Computed values

When trigonal Li3CeBi2 (space group #164) is calculated with SCAN+rVV10, the maximum spin magnetic moment on a single atom is 1.026 μ_B.
When the (010) facet of orthorhombic ZrSSe (space group #62) (slab thickness = 3.8 Å) is calculated with DFT-HSE06, the calculated band gap E_g is 2.40 eV. In the lab, ZrSSe (P-3m1) shows a band gap of 1.46 eV (single crystal, n-type, approximate).
When the (10-10) facet of rhombohedral BaCu2Al (space group #166) (slab thickness = 3.7 Å) is calculated with DFT-PBEsol, the E_vac − E_F is 3.53 eV.
We ran DFT-PBEsol on the point defect Zn(Ge) in orthorhombic CoNi5Ge2 (space group #55) (sublattice concentration 1/8) and found that its substitutional energy is 0.94 eV.